BaMnSnS4 (Fdd2) | r2SCAN+rVV10 | shear modulus: 17 GPa | Young's modulus: 44 GPa
S3TaTl (Pnma) | r2SCAN+rVV10 | shear modulus: 20 GPa | Young's modulus: 52 GPa
bis(pentafluorophenyl) telluride (P2_1) | r2SCAN+D4 | shear modulus: 4 GPa | Young's modulus: 11 GPa
Ti3Ni4As4 (Immm) | DFT (r2SCAN) | shear modulus: 64 GPa | Young's modulus: 170 GPa
chalcopyrite lithium indium selenide (I-42d) | DFT (r2SCAN) | shear modulus: 15 GPa | Young's modulus: 39 GPa
Bi3InSe6 (Pm) | r2SCAN+rVV10 | shear modulus: 18 GPa | Young's modulus: 46 GPa
YAM (P2_1/c) | DFT (r2SCAN) | shear modulus: 70 GPa | Young's modulus: 181 GPa
Al2SiTi (I4/mmm) | DFT (r2SCAN) | shear modulus: 93 GPa | Young's modulus: 223 GPa
CuGaTe4Zn2 (I-4) | DFT (r2SCAN) | shear modulus: 27 GPa | Young's modulus: 68 GPa
CoSSe (P2_13) | DFT (r2SCAN) | shear modulus: 60 GPa | Young's modulus: 152 GPa
trimanganese silicide (I4/mmm) | DFT (r2SCAN) | shear modulus: 101 GPa | Young's modulus: 247 GPa
CrOs3 (P6_3/mmc) | DFT (r2SCAN) | shear modulus: 211 GPa | Young's modulus: 524 GPa
InTi (P4/mmm) | DFT (r2SCAN) | shear modulus: 57 GPa | Young's modulus: 143 GPa
FeMgPt6 (P4/mmm) | DFT (r2SCAN) | shear modulus: 90 GPa | Young's modulus: 238 GPa
Ag3(SeO4)F (P-43m) | DFT (r2SCAN) | shear modulus: 5 GPa | Young's modulus: 16 GPa
Ta2Fe3Ga (P63/mmc) | DFT (r2SCAN) | shear modulus: 106 GPa | Young's modulus: 268 GPa
AlBiMg14 (P-6m2) | DFT (LDA) | shear modulus: 16 GPa | Young's modulus: 43.8 GPa
MnCo5Ga4 (P4/mmm) | DFT (r2SCAN) | shear modulus: 92 GPa | Young's modulus: 236 GPa
sodium hexafluorocobaltate(III) (P2_1/c) | r2SCAN+rVV10 | shear modulus: 32 GPa | Young's modulus: 82 GPa
Ni4Si7Ti4 (I4/mmm) | DFT (r2SCAN) | shear modulus: 112 GPa | Young's modulus: 279 GPa
FeIr8 (I4/mmm) | DFT (r2SCAN) | shear modulus: 204 GPa | Young's modulus: 511 GPa
YCrN2 (Pnma) | DFT (r2SCAN) | shear modulus: 122 GPa | Young's modulus: 303 GPa
Ti2Ni2Be15 (R-3m) | DFT (r2SCAN) | shear modulus: 128 GPa | Young's modulus: 294 GPa
Ag2Ba2F12V (P-1) | r2SCAN+U | shear modulus: 16 GPa | Young's modulus: 42 GPa